Computed values

Ti5Ge (Cmmm); HISS; density of electronic states g(E) within roughly 0.2 eV on either side of the Fermi level: 0.528 states/eV per atom